Simulation summary

When Cs2CuF6 in I4/mmm is calculated with DFT-PBE, the magnetic moment is 0.11 μB per atom.
We ran DFT (r2SCAN) on ScMnCo2Si2 in Pmn21 and found that its volume is 13.3 Å³ per atom.
We ran DFT-PBE on TiCuGeAs in P4/nmm and found that its magnetic moment is 0.00 μB per atom.
When Sr2CrSbO6 in C2/m is calculated with r²SCAN+rVV10, the density is 6.09 g/cm³, the energy above competing phases is -60 meV/atom and the cohesive energy is 5.39 eV/atom.